monoclinic CuAl (space group C2/m), chemical (antisite) disorder, S_LRO = 0.50, versus 1 for the ordered crystal and 0 for random site occupancy by GGA-PBEsol (remark: not fully relaxed) → rms displacement u_rms of atoms from their lattice sites 0.34 Å, largest principal strain against the perfect crystal at equal volume (in any cell, uncertain by up to 2 points) 1.5 %
Langmuir-Hinshelwood step hfac* + CH3OH* → Hhfac* + CH3O* on Ru(0001), Hhfac: hexafluoroacetylacetone (enol), hfac: hexafluoroacetylacetonate by harmonic transition-state theory on rev-vdW-DF2 (remark: this method missed its lab check on barriers; a lower minimum lies just before the saddle) → 200 °C forward rate constant per site at unit coverages, log10(k/s⁻¹) 12.0, 300 °C forward rate constant per site at unit coverages, log10(k/s⁻¹) 11.9, 400 °C forward rate constant per site at unit coverages, log10(k/s⁻¹) 11.8
isolated P⁰–Re⁰ atom pair, interaction energy as a fraction of the bare internuclear repulsion, lowest state identified by scalar-relativistic r2SCAN (remark: not checked against measurements; lacks spin-orbit coupling, which matters here) → screening function at an interatomic distance of 1.5 Å 0.000801, screening function at an interatomic distance of 1.6 Å 0.000320, screening function at an interatomic distance of 1.8 Å -0.000231, screening function at an interatomic distance of 2 Å -0.000421
orthorhombic Si2ON2 (space group Cmc2_1), selenium on the oxygen site, each chemical potential set to the energy per atom of the pure element by r2SCAN with HSE06 band edges (remark: not converged with the cell's size; not checked against measurements) → energy of defect formation with the Fermi level at the gap centre 5.02 eV, equilibrium charge state for a mid-gap Fermi level 0.00 e
reaction Pt(CH3)2(Cp)* → Pt(CH3)2* + (Cp)* on Si-terminated PtSi(011) (axes b < a < c) by rev-vdW-DF2 (remark: this method missed its lab check; the barrier may be far too high, as the path may not begin at the reactant's lowest pose) → transition-state energy relative to the adsorbed reactant 0.33 eV
the gas-phase reaction RhF3 → RhF2 + F by a collision-limit estimate on ωB97M(2)//PBE0-D3(BJ) with Lindemann falloff (remark: not checked against measurements) → log10 of an upper bound on the rate constant in s⁻¹ at 300 °C, in 100 Pa of N2 -10.0
diamond cubic Si (space group Fd-3m), Zn on Si's site next to interstitial H, charge 0, C1 but nearly Cs symmetry, atom: the defect's H, with 1 Si and 1 Zn as neighbours by r²SCAN → harmonic zero-point energy difference (H minus D) 54 meV
fluorinated α-Al2O3(0001), with 15.3 bridging F per nm², etch step *AlF3 + HF(g) → *AlF3-F + H (on 1 O) (HF splitting its H-F bond), 1.37 nm² cell by transition-state theory on RPBE//r2SCAN+rVV10 (remark: not checked against measurements; a lower path may exist; a surface atom is also pulled from its site) → log₁₀ of the barrier-crossing rate (s⁻¹ per free site) from the gas phase at 25 °C and 1 Torr -71.0, log₁₀ of the barrier-crossing rate (s⁻¹ per free site) from the gas phase at 250 °C and 1 Torr -39.3, log₁₀ of the barrier-crossing rate (s⁻¹ per free site) from the gas phase at 600 °C and 1 Torr -22.5
wz-Al0.83Sc0.17N with a cation-site Y concentration of 4.17%, relaxed lattice parameters and positions (zero stress), one Al38Sc8Y2N48 SQS, no configurational averaging by GGA-PBEsol (remark: the same calculation in r2SCAN+rVV10 missed its lab check) → kt² 13.8 %
amorphous In-Ga-Zn oxide (In:Ga:Zn = 1:3:6), O atom (bonded to 1 In, 1 Ga and 1 Zn; 2.72 Å from the defect) at an O vacancy holding two H (charge 0; as two H on metals; the missing O was bonded to 1 In, 1 Ga and 1 Zn; nearest metals Ga at 2.2 Å, Zn at 2.2 Å, In at 2.3 Å, Zn at 3.3 Å and Zn at 3.5 Å) by LAK on r2SCAN geometries (remark: such values missed their lab check; a learned potential made the glass) → ¹⁷O NMR quadrupolar coupling parameter C_Q 3.78 MHz
rutile GeO2 (space group P4_2/mnm), vacant oxygen site adjacent to a vacant germanium site, q = -2 by r²SCAN → avg. Bader charge (2 O sites, 3.4 Å from defect center) -1.28 e, Bader atomic charge at a single Ge site (distance to defect centre: 3.5 Å) 2.59 e, Bader atomic charge at a single O site (distance to defect centre: 3.5 Å) -1.29 e, Bader atomic charge at a single O site (distance to defect centre: 3.6 Å) -1.28 e, Bader atomic charge at a single Ge site (distance to defect centre: 3.8 Å) 2.56 e, Bader atomic charge at a single Ge site (distance to defect centre: 4.2 Å) 2.57 e
elementary step SiCl2CH3* → SiClCH3* + Cl* on the Ru/Si-terminated (110) surface of RuSi in the CsCl structure type by r2SCAN+rVV10//rev-vdW-DF2 (remark: the same calculation in rev-vdW-DF2 missed its lab check) → transition-state energy relative to the adsorbed reactant 0.78 eV
SiO2, recoiling Si atom, α-quartz structure, bonded to 4 O, 180-atom cell at 0 K, kicked about 3° off the line of one of its bonds, away from that neighbour, 66° from pointing at a bonded neighbour, 68° from the c axis, on a line that passes 1.4 Å from the Si atom 4.7 Å ahead by r2SCAN molecular dynamics → maximum kinetic energy of any atom other than the PKA at a recoil energy of 35.7 eV 3.4 eV, maximum kinetic energy of any atom other than the PKA at a recoil energy of 39.1 eV 1.7 eV, maximum kinetic energy of any atom other than the PKA at a recoil energy of 42.8 eV 3.0 eV
decomposition of surface-bound cyclo[CH(SiI)CHCHCHCH] to surface cyclopentadienyl and surface SiI on NbSi2(10-12) terminated by Si by RPBE//rev-vdW-DF2 (remark: not checked against measurements; a pose with a barely broken bond is lower) → reaction energy with each species adsorbed separately -0.54 eV
Si substituting for Mo at the coincidence interface of tetragonal MoSi2(110) with Ti-terminated TiN(111), antisite on the Mo sublattice at 1.0 Å from the interfacial plane, 0.71 nm² per antisite, 4:9 supercell matching, rotation 0.1°, in-plane strain in TiN of 0.9% and 0.6% by r²SCAN (remark: not checked against measurements; an idealized interface, with no sites tried inside the TiN) → solute binding energy relative to a substitutional site in bulk MoSi2, negative if bound -2.64 eV
cubic InP (space group F-43m), full screw dislocation, Burgers vector 1/2⟨110⟩, line along ⟨110⟩, core structure: shuffle set, in the middle of a six-membered ring, dipole array with cores 20 Å apart by dielectric-dependent r2SCAN hybrid on r2SCAN geometries (remark: not checked against measurements) → dislocation line energy (core + elastic) 0.710 eV/Å